Computed values

| Formula | Case | Method | Remark | C_Q(¹⁷O) [MHz] | EFG tensor asymmetry |
|---|---|---|---|---|---|
| underdense amorphous InGaZnO<sub>4</sub> of density 5.24 g/cm³ | O atom (bonded to 1 In, 1 Ga and 1 Zn; 3.48 Å from the defect) at an O vacancy holding one H (charge -1; as H on metal; the missing O was bonded to 1 In and 2 Zn; nearest metals In at 1.7 Å, Zn at 1.8 Å, Zn at 1.9 Å, Zn at 2.5 Å and Zn at 3.2 Å) | r²SCAN | such values missed their lab check; a learned potential made the glass; metals trap two of the electrons, and in HSE06 such forms are almost never as stable as charge +1 | 5.55 | 0.40 |